Q: What does AFQMC give for CsCuC2 [P4/mmm]?
A: The E_coh per atom is 4.659 eV per atom.

Q: What does AFQMC give for CsGaAsH [P3m1]?
A: The E_coh per atom is 2.732 eV per atom.

Task: estimate the AFQMC result for BaMg2Sb2 [I4/mmm].
Answer: E_coh per atom 3.058 eV per atom

Q: What does AFQMC give for Mg2GeSiN4 [I-4]?
A: The E_coh per atom is 4.934 eV per atom.

Measurements on PbCl2 (Pnma) find a cohesive energy of 2.7 eV per atom.
Task: estimate the AFQMC result for PbCl2 [P2_1/m].
Answer: E_coh per atom 3.376 eV per atom

Task: estimate the AFQMC result for CdZnSeTe [Pmm2].
Answer: E_coh per atom 2.516 eV per atom

When BaO (Fm-3m) is measured, the cohesive energy is 5.09 eV per atom.
Q: What does AFQMC give for BaO [F-43m]?
A: The E_coh per atom is 4.964 eV per atom.

Q: What does AFQMC give for KLiBe2P2 [C2/m]?
A: The E_coh per atom is 3.367 eV per atom.